Simulation summary

1. La8Sb5Te (I-4): r2SCAN+rVV10 formation energy -1.4 eV/atom
2. LuRh₃ (Pm-3m): r2SCAN meta-GGA formation energy -0.6 eV/atom
3. Nb₃MnB₇ (Cmcm): r2SCAN meta-GGA formation energy -0.7 eV/atom
4. La2Pd4AgSi3 (P-4m2): r2SCAN meta-GGA formation energy -0.8 eV/atom
5. Hg₂Sb₃Br (C2/c): r2SCAN+rVV10 formation energy -0.2 eV/atom
6. CaGdPt₂ (P4/mmm): r2SCAN meta-GGA formation energy -1.1 eV/atom
7. NiPt₂F₁₁ (Ibam): r2SCAN+U+rVV10 formation energy -1.5 eV/atom
8. Sc₄Ir₃Zn (I4/mmm): r2SCAN meta-GGA formation energy -1.0 eV/atom